Simulation summary

We ran PBEsol on wurtzite InN (P63mc) (+2.25% shear strain between [11-20] and [0001]) and found that its lowest optical phonon at the zone centre (negative if imaginary) is 83.70 cm⁻¹. When antiperovskite InLu$_3$N (Pm$\bar{3}$m, no. 221) is calculated with SevenNet-l3i5 (machine-learned potential), the lowest optical phonon at the zone centre (negative if imaginary) is 80.00 cm⁻¹.